Simulation summary

At the r2SCAN+rVV10 level, the reaction Si-H* + Cu(acac)2 → Si-Cu(acac)* + Hacac (ligand exchange on a hydrogen-ended surface) on Si(100) (2×1) surface with two H per dimer, one on each dimer atom (1.18 nm² cell) (remark: crowded by its periodic images) shows a zero-point correction to the activation barrier (from the adsorbed state) of -0.08 eV and a zero-point correction to the transition-state energy (relative to the separated reactants) of -0.09 eV.

According to r2SCAN+rVV10, the reaction GeH3SiH3(g) → GeH2SiH3* + H* (dissociative adsorption; GeH2SiH3 goes to the Ge rest atom and H to the Ge adatom) at an adatom and the nearest rest atom (bare Ge and bare Ge) on clean Ge(111)-2×2 with adatoms (1.66 nm² cell) has a zero-point correction to the activation barrier (from the adsorbed state) of -0.06 eV, a zero-point correction to the transition-state energy (relative to the separated reactants) of -0.06 eV, a zero-point correction to the adsorption energy before reaction of 0.01 eV and a zero-point correction to the reaction energy (from the separated reactants to the product) of 0.01 eV.

According to r2SCAN+rVV10, the reaction Zr(NEtMe)4 → Zr(NEtMe)3* + NEtMe* (dissociative adsorption) on bare α-Al2O3(0001) (1.37 nm² cell) has a zero-point correction to the activation barrier (from the adsorbed state) of -0.04 eV, a zero-point correction to the transition-state energy (relative to the separated reactants) of 0.01 eV, a zero-point correction to the adsorption energy before reaction of 0.04 eV and a zero-point correction to the reaction energy (from the separated reactants to the product) of 0.00 eV.

According to r2SCAN+rVV10, the etch step (*N)SiF3 + HF(g) + NH3(g) → *NH + NH3(g) + SiF4(g) (HF breaking the last Si-N back bond, with NH3 as the proton's relay; once the site has reacted with 2 HF) on non-crystalline Si₃N₄ with surface concentrations [NH₂] = 4.3 nm⁻² and [NH] = 4.3 nm⁻² (at the Si that starts bonded to F at 1.57, F at 1.58, F at 1.59 and N at 1.68 Å, whose 1.68 Å bond breaks, 1.16 nm² cell) (remark: one patch of a glass that a learned potential made; one site of one small amorphous model; the reference surface relaxed to a lower form; the surface is metastable, as it has a lower form) has a zero-point correction to the activation barrier (from the adsorbed state) of -0.03 eV, a zero-point correction to the transition-state energy (relative to the separated reactants) of 0.12 eV and a zero-point correction to the co-adsorption energy of both molecules before reaction of 0.15 eV.